PBE gives hexagonal BaZrSe3 (P63/mmc) a formation energy from the elements of -1.62 eV per atom.
PBEsol predicts that Ca$_3$AsF$_3$ (Pm$\bar{3}$m) has a formation energy from the elements of -2.57 eV per atom.